Simulation summary

Within GGA-PBEsol, a Se-on-O substitution (Se_O) (site 2 of 2) in monoclinic gold(III) phosphate (C2/c) (x_Se = 6.25%) is found to have an a of 7.394 Å, a unit cell dimension b of 6.725 Å, a lattice parameter c of 7.648 Å, an average distance from the dopant site to its nearest neighbor of 2.191 Å and a relative variation of the volume per atom of 7.636 %.
A neutral K vacancy in KAuI4 (P21/c) (24-atom cell, from the pure elements) was studied in r²SCAN-L (remark: doubtful: it includes the strain energy of another functional's geometry), where its defect formation enthalpy ΔH_f equals 3.95 eV.
rhombohedral hafnium disulfide (R3̄m) was studied in HSE06+D3, where its mean atomic volume equals 23.0 Å^3/atom.
Mg3Y2Cu (R-3m) was studied in r²SCAN, where its density of states within about 0.4 eV of the Fermi energy equals 0.815 states/eV per atom.